{"formula": "HfZrTiS6", "sg": "#156", "case": "uniaxially strained by +0.75% along [11-20]", "xc": "rVV10", "a-axis lattice constant [Å]": 3.618, "c-axis length [Å]": 17.35, "ρ [g/cm^3]": 4.287, "mean strain normal to the load axis [%]": -0.120}
{"formula": "AsH", "sg": "#40", "xc": "vdW-DF2", "remark": "without LO-TO splitting", "ω_max(Γ) [1/cm]": 2017}
{"formula": "HfNbSn", "sg": "I4/mmm", "xc": "hybrid DFT (HSE06)", "remark": "without LO-TO splitting", "ω_max(Γ) [1/cm]": 246}
{"formula": "cinnabar-type HgSe", "sg": "P3221", "experiment": "HgSe (F-43m): formation enthalpy -43.3 kJ/mol", "xc": "vdW-DF3-opt1", "ΔHf [eV per atom]": -0.16}